Q: What does ωB97M-V/SMD//B3LYP-D4 give for the first intermediate in the aqueous oxidation of the Si-Sb bond of SiH2(OH)-SbH2 (a cluster model of antimony-doped silicon) by peracetic acid (3 further explicit waters, etchant at 1 mol/L, multistep oxidation; at this point: with the bond whole after the oxidant has split)?
A: The WBI(Si–Sb_leaving) is 0.78, the net atomic charge of the silicon centre from intrinsic atomic orbitals is 0.99 e and the intrinsic atomic orbital (IAO) charge of the departing antimony is 1.20 e.

Q: What does ωB97M-V/SMD//B3LYP-D4 give for the first intermediate in the aqueous cleavage of the Si-Sb bond of SiH2(OH)-SbH2 (a cluster model of antimony-doped silicon) by HF2⁻ (3 further explicit waters, etchant at 1 mol/L, associative path; at this point: adduct)?
A: The WBI(Si–Sb_leaving) is 0.94, the net atomic charge of the silicon centre from intrinsic atomic orbitals is 0.94 e, the intrinsic atomic orbital (IAO) charge of the departing antimony is 0.09 e and the WBI(Si–F, new bond) is 0.42.